Simulation summary

According to ωB97X-D3(BJ), the gas-phase insertion Pt(CH3)2(cod) + SiHCl → Pt(SiHClCH3)(CH3)(cod) (cod: 1,5-cyclooctadiene) has a length of the reacting Pt–C bond in the first reactant of 2.06 Å, a Pt–C Mayer bond order in the first reactant (reacting bond) of 0.93 and a Pt Hirshfeld charge (first reactant) of 0.36 e. At the ωB97X-D3(BJ) level, the gas-phase ligand exchange PtH(CH3)(CO)2 + SiH4 → PtH2(CO)2 + SiH3CH3 shows a length of the reacting Pt–C bond in the first reactant of 2.09 Å, a Pt–C Mayer bond order in the first reactant (reacting bond) of 0.86, a Pt Hirshfeld charge (first reactant) of 0.19 e, a length of the reacting Si–H bond in the second reactant of 1.48 Å, a Mayer bond index for the Si-H bond that reacts in the second reactant of 0.96 and a charge on the silicon centre in the second reactant by Hirshfeld partitioning of 0.29 e. At the ωB97X-D3(BJ) level, the gas-phase ligand exchange Pt(CH3)2(cod) + Al(C2H5)3 → Pt(C2H5)(CH3)(cod) + Al(C2H5)2(CH3) (cod: 1,5-cyclooctadiene) shows a length of the reacting Pt–C bond in the first reactant of 2.06 Å, a Pt–C Mayer bond order in the first reactant (reacting bond) of 0.93, a Pt Hirshfeld charge (first reactant) of 0.36 e, a length of the reacting Al–C bond in the second reactant of 1.96 Å, a Mayer bond index for the Al-C bond that reacts in the second reactant of 1.03 and a charge on the aluminum centre in the second reactant by Hirshfeld partitioning of 0.57 e. According to ωB97X-D3(BJ), the reaction of Pt(CH2CHCH2)2 with HI to form Pt(CH2CHCH2)I and CH3CHCH2 in the gas phase has a length of the reacting Pt–C bond in the first reactant of 2.11 Å, a Pt–C Mayer bond order in the first reactant (reacting bond) of 1.77, a Pt Hirshfeld charge (first reactant) of 0.27 e, a length of the reacting H–I bond in the second reactant of 1.61 Å and a Mayer bond index for the H-I bond that reacts in the second reactant of 0.99. According to ωB97X-D3(BJ), the transition state of the gas-phase ligand exchange PtH(MeCp)(CH3)2 + BH3 → PtH2(MeCp)(CH3) + BH2CH3 (singlet path) has a breaking Pt–C bond length of 2.09 Å, a Pt–C Mayer BO (bond being broken) of 0.80, a breaking B–H bond length of 1.21 Å, a B–H Mayer BO (bond being broken) of 0.86, a length of the forming Pt–H bond of 2.14 Å and a Mayer bond order of the incipient Pt···H bond of 0.07.